DFT results

[DFT (r2SCAN)] MnPt in P4/mmm: frequency of the highest phonon mode = 267 cm-1, mean vibrational frequency = 157 cm-1, first-moment Debye temperature = 301 K, maximum phonon gap = 0 cm-1, ZPE = 29.2 meV/atom, constant-volume specific heat capacity at 298 K = 0.189 kJ/(kg K)
[DFT (r2SCAN)] FeGa in R-3m: frequency of the highest phonon mode = 304 cm-1, mean vibrational frequency = 175 cm-1, first-moment Debye temperature = 337 K, maximum phonon gap = 11 cm-1, ZPE = 32.6 meV/atom, constant-volume specific heat capacity at 298 K = 0.372 kJ/(kg K)
[DFT (r2SCAN)] AgCd2AlS4 in I-42m: frequency of the highest phonon mode = 459 cm-1, highest long-wavelength LO phonon frequency ω_LO = 459 cm-1, mean vibrational frequency = 201 cm-1, first-moment Debye temperature = 386 K, maximum phonon gap = 61 cm-1, ZPE = 37.4 meV/atom
[DFT (r2SCAN)] xenotime YPO4 in I41/amd: frequency of the highest phonon mode = 1184 cm-1, highest long-wavelength LO phonon frequency ω_LO = 1184 cm-1, mean vibrational frequency = 485 cm-1, first-moment Debye temperature = 931 K, maximum phonon gap = 301 cm-1, ZPE = 90.2 meV/atom